According to r2SCAN meta-GGA, Y₂NCl₃ in Pbcn has an E(VB) − E(VB−1) of 0.00 eV.
According to r2SCAN meta-GGA, Sr₆Si₂O in P2₁/c has an average Bader volume of Sr of 23.5 Å^3, an average Bader volume of Si of 55.1 Å^3 and an average Bader volume of O of 18.2 Å^3.
According to r²SCAN+rVV10, K₂CeNp₂S₆ in C2/m has a VB effective density of states at room temperature of 6.2e+20 cm^-3, an energy offset ΔE to the next same-spin valence band of 0.00 eV and a splitting between the highest spin-up and highest spin-down valence states of 1.72 eV.
According to r2SCAN meta-GGA, FeBi₂ in I4/mcm has an atomic volume of 24 Å^3/atom.